Simulation summary

Q: What does r2SCAN give for NaLaOsO6 [P312]?
A: The calculated least direct gap is 1.35 eV and the calculated band gap with spin-orbit coupling is 1.27 eV.

Q: What does HSE06 give for NaUI4 [C2/m]?
A: The calculated least direct gap is 1.88 eV.